DFT results

We ran OFR2 on Ba3 Mg1 Sr5 (space group Imm2) (remark: doubtful: it includes the strain energy of another functional's geometry) and found that its E_mix (ref. Ba8Mg and Sr8Mg, both I4/mmm) is 9.250 meV per atom.